Computed values

Crystal	Symmetry	Case	expt.	Theory	Remark	Result
HfPdBi	I4mm	(110) surface, 9.6 Å film	-	GGA-PBE	-	density of states within about 0.2 eV of the Fermi energy 0.682 states/eV per atom
Rb2PtC2	P-3m1	(11-20) surface, 8.2 Å film	-	HSE06@PBE	-	E_vac − E_VBM 3.1 eV
WMoN2	Imm2	(100) slab, 5.7 Å thick film	-	GGA-PBE	-	electron work function 4.4 eV
Co2Si	Pnma	(001) surface, 10.5 Å film	bulk Co2Si (Pnma): band gap = 0 eV (metallic, no gap)	GGA-PBEsol	-	computed VBM–CBM gap 0.0 eV
In2GaAsP2	Cc	(010) surface, 18.5 Å film	-	PET-MAD-S 1.6 (machine-learned potential)	-	E_surf 0.7 J m-2
ZrTaNb4N6	Cm	-	-	SCAN	doubtful: it includes the strain energy of another functional's geometry	excess enthalpy over a mechanical mixture of Amm2 TaNb2N3 and Amm2 ZrNb2N3 9.022 meV per atom
TaMoS2Se2	R3m	P substituting for Se (next to 3 Mo), 1 in 8	-	rev-vdW-DF2	-	density of states within about 0.4 eV of the Fermi energy 0.470 states/eV per atom
half-Heusler ScAuSn	F-43m	-	-	HSE06	-	computed largest energy gap near the Fermi level 0.347 eV; computed energy of the lowest unoccupied state relative to the highest occupied state 0.347 eV
ilmenite-type ZnTiO3	R-3	point defect V_Ti⁰, relative to the pure elements, supercell of 40 atoms	-	SevenNet-l3i5 (machine-learned potential)	-	energy of formation 13.4 eV
Al5PAs4	Imm2	(100) slab, 6.0 Å thick film	-	GGA-PBEsol	-	E_vac − E_VBM 5.4 eV
half-Heusler ZrPtSn	-	(110) slab, 9.1 Å thick film	-	r²SCAN+D3(BJ)	-	electron work function 4.1 eV
Au4O3S3	C2	-	-	LDA	-	computed E_g (direct) 0.636 eV
SnSi5C3Ge3	Cm	point defect P_Ge (site 2 of 3), x_P = 8.33%	-	GGA-PBE	-	density of states within about 0.4 eV of the Fermi energy 0.156 states/eV per atom
InGa2Al3P6	P1	-	-	GFN1-xTB (tight binding)	-	cell volume per atom 22 Å3/atom
α-ThSiO4	-	(110) slab, 10.1 Å thick film	-	r²SCAN+D3(BJ)-ATM	-	EA 2.5 eV
TaNbCo3Cu3	P-6m2	point defect Mn_Cu, x_Mn = 16.7%	-	r²SCAN	-	lattice parameter along the a axis 5.191 Å; unit-cell parameter c 4.179 Å; mean dopant–neighbour distance over the 12 closest atoms 2.572 Å; ΔV_atom/V_atom -0.660 %
In2GaAlSb4	Pmm2	point defect Si_Ga, 1-in-4 replacement	-	GGA-PBEsol	doubtful	substitution energy 1.0 eV
ScInN2	R-3m	-	-	GGA-PBEsol	-	harmonic mean of the directional hole effective masses 0.402 m_e; modulus of rigidity (Hill average) 110.2 GPa; Hill Young's modulus E_H 278.5 GPa; single-crystal elastic constant C11 384.6 GPa; single-crystal elastic constant C12 114.1 GPa
Ni2Cu2Al3	C2/m	(001) slab, 11.7 Å thick film	-	MACE-MPA-0 (machine-learned potential)	-	E_surf 1.8 J m-2
Mn2SiGe	P2_1	(001) slab, 4.6 Å thick film	-	GGA-PBE	-	magnetic moment per atom 1.2 μB per atom
NiPt3Pd2Au2	Fmm2	-	-	revPBE	-	magnetic moment per atom 0.2 μB per atom
TaWS2Se2	P-6m2	-	-	PBE+D3(BJ)	-	modulus of rigidity (Hill average) 36.63 GPa; Hill Young's modulus E_H 90.94 GPa; single-crystal elastic constant C11 193.6 GPa; single-crystal elastic constant C12 57.46 GPa; single-crystal elastic constant C13 9.74 GPa; single-crystal elastic constant C33 69.94 GPa
SrFe2As2	I4/mmm	(101) slab, 11.3 Å thick film	-	GGA-PBE	doubtful	magnetic moment per atom 0.4 μB per atom
AuCuO	Cmme	point defect V_O⁰, relative to the pure elements, supercell of 24 atoms	-	GGA-PBE	doubtful	energy of formation 0.9 eV
rutile SnO2	P42/mnm	(001) surface, 9.7 Å film	SnO2 (P42/mnm): electron affinity = 4.8 eV	revPBE+D3(BJ)	-	EA 5.9 eV
In2AlN2P	Cm	neutral In vacancy (site 3 of 4), 36-atom cell	-	GGA-PBEsol	doubtful	total spin magnetic moment of the cell 0.333 μB; maximum atom-resolved spin moment 0.062 μB
Ag2PAs2Br	Pmn2_1	-	-	PET-OMat-S (machine-learned potential)	without LO-TO splitting	highest optical phonon frequency at Γ 302 cm^-1
tetradymite-type Sb2SeTe2	-	free-standing 2D crystal, 1L nanosheet	-	HSE06	-	E_vac − E_VBM 5.1 eV
cubic perovskite SrTiO3	-	point defect In_Ti, x_In = 25%	-	GGA-PBEsol	doubtful	total spin magnetic moment of the cell 0.218 μB; maximum atom-resolved spin moment 0.019 μB
Cu4InGa3O8	P2/m	point defect Hg_Cu (site 1 of 2), 1-in-8 replacement	-	r²SCAN	-	substitution energy 1.8 eV
TiSi	Cmmm	(100) surface, 5.4 Å film	-	GGA-PBE	-	electron work function 3.9 eV
IrPtSi2	P21/m	(001) surface, 12.1 Å film	-	GGA-PBEsol	-	density of states within about 0.2 eV of the Fermi energy 0.307 states/eV per atom